Calculated properties

r2SCAN+rVV10 run on (101) face of alpha-cristobalite SiO2 carrying 4.9 hydroxyls per square nanometre as single silanols, surface O atom (bonded to Si, and to Sn of the adsorbate; 0.4 Å below the adsorbate-free surface's top heavy atom) beside the adsorbed product of the step Sn-O-H* + HfCl4 → Sn-O-HfCl3* + HCl (earlier: SnCl4 binds at O-H and loses Cl as HCl, then H2O replaces the grafted group's Cl with OH, releasing HCl (three times)), coverage 0.61 per nm² (remark: the product may have lower forms) finished: O-Si bond distance = 1.61 Å, substrate–adsorbate bond distance d(O–Sn) = 1.93 Å